Rb4TlI5 (Immm) / r2SCAN+rVV10 / m_e* (DOS): 2.2 m₀ / effective density of states at the conduction band edge at 300 K: 8.1e+19 cm^-3 / energy difference between the first and second conduction bands: 0.00 eV / hole effective mass m_h*: 1.2 m₀ / hole density-of-states effective mass: 4.4 m₀ / N_V (300 K): 2.3e+20 cm^-3
Gd2(CO3)3 (I213, No. 199) / DFT (r2SCAN) / m_e* (DOS): 45 m₀ / effective density of states at the conduction band edge at 300 K: 7.6e+21 cm^-3 / spacing of the two lowest conduction bands in the spin channel of the CBM: 0.00 eV / separation between the spin-up and spin-down conduction band minima: 1.39 eV / hole effective mass m_h*: 15 m₀ / hole density-of-states effective mass: 14 m₀
red bronze KMo3O9 / r2SCAN+U / m_e* (DOS): 7.4 m₀ / effective density of states at the conduction band edge at 300 K: 5.1e+20 cm^-3 / spacing of the two lowest conduction bands in the spin channel of the CBM: 0.67 eV / hole effective mass m_h*: 0.94 m₀ / hole density-of-states effective mass: 3.5 m₀ / N_V (300 K): 1.6e+20 cm^-3
Na4Tb3YSe8 (R-3m, No. 166) / r2SCAN+rVV10 / m_e* (DOS): 1.3 m₀ / effective density of states at the conduction band edge at 300 K: 3.6e+19 cm^-3 / energy difference between the first and second conduction bands: 0.00 eV / hole effective mass m_h*: 0.79 m₀ / hole density-of-states effective mass: 1.5 m₀ / N_V (300 K): 4.6e+19 cm^-3
Ac2MgN2I2 (I4/mmm, No. 139) / r2SCAN+rVV10 / m_e* (DOS): 0.52 m₀ / effective density of states at the conduction band edge at 300 K: 9.4e+18 cm^-3 / energy difference between the first and second conduction bands: 0.58 eV / hole effective mass m_h*: 1.0 m₀ / hole density-of-states effective mass: 2.0 m₀ / N_V (300 K): 7.3e+19 cm^-3
Cu2HgI2Cl2 (P2, No. 3) / r2SCAN+rVV10 / m_e* (DOS): 0.31 m₀ / effective density of states at the conduction band edge at 300 K: 4.2e+18 cm^-3 / energy difference between the first and second conduction bands: 2.52 eV / hole effective mass m_h*: 2.5 m₀ / hole density-of-states effective mass: 4.3 m₀ / N_V (300 K): 2.2e+20 cm^-3
TlCr5Se8 (C2/m, No. 12) / DFT (r2SCAN) / m_e* (DOS): 1.7 m₀ / effective density of states at the conduction band edge at 300 K: 5.6e+19 cm^-3 / spacing of the two lowest conduction bands in the spin channel of the CBM: 0.04 eV / separation between the spin-up and spin-down conduction band minima: 0.62 eV / hole effective mass m_h*: 1.5 m₀ / hole density-of-states effective mass: 1.7 m₀
Ba2SrMoO6 (Fm-3m) / DFT (r2SCAN) / m_e* (DOS): 2.1 m₀ / effective density of states at the conduction band edge at 300 K: 7.7e+19 cm^-3 / energy difference between the first and second conduction bands: 0.83 eV / hole effective mass m_h*: 2.8 m₀ / hole density-of-states effective mass: 8.5 m₀ / N_V (300 K): 6.3e+20 cm^-3